Simulation summary

1. diopside (calcium magnesium disilicate) (C2/c), vacant Si site: r2SCAN with HSE06 band edges (2+/+) defect level above the top of the valence band 0.76 eV, (2+/+) defect level below the bottom of the conduction band 6.25 eV, (+/0) defect level above the top of the valence band 1.88 eV, (+/0) defect level below the bottom of the conduction band 5.13 eV, (0/-) defect level above the top of the valence band 2.44 eV, (0/-) defect level below the bottom of the conduction band 4.57 eV
2. wolframite-type indium orthovanadate (P2/c), vacant vanadium site: HSE06 (remark: further charges may be stable) (0/-) defect level above the top of the valence band 1.47 eV, (0/-) defect level below the bottom of the conduction band 1.56 eV, (-/4-) defect level above the top of the valence band 2.43 eV, (-/4-) defect level below the bottom of the conduction band 0.61 eV, (4-/5-) defect level above the top of the valence band 2.44 eV, (4-/5-) defect level below the bottom of the conduction band 0.60 eV